First-principles data

crystal; space group; system; functional; remark; surface energy [J/m2]
Sr2AgAl; P21/m; (010) surface, 9.3 Å film; PET-OMAD-S (machine-learned potential); -; 0.61
Ge2 Ir1 Ti2; P4/mnc, tetragonal; (100) surface plane, 12.8 Å film; PET-OMat-S (machine-learned potential); -; 1.40
CrRu5Al4; P4/mmm; (110) surface, 6.3 Å film; r2SCAN+rVV10; doubtful: it includes the strain energy of another functional's geometry; 2.79
Al1 Fe1 Hf1 Pt1; F-43m, cubic; (110) surface plane, 4.4 Å film; r2SCAN meta-GGA; -; 1.76
As1 Nb1 Ni1; Pnma, orthorhombic; (001) surface plane, 3.6 Å film; r2SCAN+rVV10; -; 1.98
Sc2N; R-3m; (11-20) surface, 6.4 Å film; SevenNet-0 (machine-learned potential); -; 1.45
Al1 Sb2 Sr6; P-62m, hexagonal; (10-10) surface plane, 14.9 Å film; BLYP; doubtful: it includes the strain energy of another functional's geometry; 0.38
Mg1 Zr3; R-3m, rhombohedral; (11-20) surface plane, 12.7 Å film; optPBE-vdW; doubtful: it includes the strain energy of another functional's geometry; 1.51
As1 S1 Th1; P4/nmm, tetragonal; (100) surface plane, 9.9 Å film; r2SCAN meta-GGA; -; 1.06
beta-OsP4; P-1; (001) surface, 4.7 Å film; DFT (PBEsol); -; 1.77
MgHg2Te3; Cc; (010) surface, 20.6 Å film; r2SCAN+D3(BJ); -; 0.37
ZrIrCu; Cmcm; (100) surface, 6.3 Å film; r2SCAN meta-GGA; -; 2.12
ruthenium monoboride; P63/mmc, hexagonal; (10-10) surface plane, 12.3 Å film; r2SCAN meta-GGA; -; 2.20
Be2 Hf1; P6/mmm, hexagonal; (11-20) surface plane, 5.7 Å film; DFT (PBEsol); -; 2.70
Mg2ZnO3; Cmmm; (010) surface, 19.1 Å film; r2SCAN-L; doubtful: it includes the strain energy of another functional's geometry; 0.90
Ba1 Pd1 Zn2; Cmcm, orthorhombic; (001) surface plane, 7.6 Å film; DFT-LDA; doubtful: it includes the strain energy of another functional's geometry; 0.82
monoclinic zinc molybdate; -; (001) surface plane, 4.9 Å film; DFT (PBEsol); -; 0.50
calcium hafnate; R-3, rhombohedral; (11-20) surface plane, 8.3 Å film; HSE06 hybrid DFT; -; 1.31
Cu1 Ga1 Rh1 Ta1; F-43m, cubic; (110) surface plane, 10.8 Å film; rMS-RPBEl; doubtful: it includes the strain energy of another functional's geometry; 1.90
Ir1 Pt1 Ti1; P63/mmc, hexagonal; (11-20) surface plane, 8.7 Å film; vdW-DF3-opt2; doubtful: it includes the strain energy of another functional's geometry; 2.19
Sn2 Sr1 Zn2; P21/m, monoclinic; (010) surface plane, 4.5 Å film; DFT (PBEsol); -; 0.70
BeGeAs2; I-42d; (110) surface, 7.6 Å film; MACE-MPA-0 (machine-learned potential); -; 0.68
B19′ NiTi; -; (100) surface plane, 8.4 Å film; HSE06 hybrid DFT; doubtful: it includes the strain energy of another functional's geometry; 2.31
As1 Pd4; P-421c, tetragonal; (001) surface plane, 11.3 Å film; r2SCAN meta-GGA; -; 1.54